Calculated properties

r2SCAN+rVV10 predicts that a 4-atom Bi nanocluster on the CH$_{3}$-capped Si(111) surface, one CH$_{3}$ per top Si atom (energetically preferred flat adsorption geometry) has a minimum Bi-Bi interatomic distance in the cluster of 2.93 Å, a d$_{min}$ to surface H of 3.28 Å, a sum of the Bader charges of the cluster atoms of 0.07 e, a net Hirshfeld spin moment of the cluster of 0.0 μB and an adhesion energy of the cluster to the support, without cluster relaxation energy (positive = attractive) of 0.51 eV.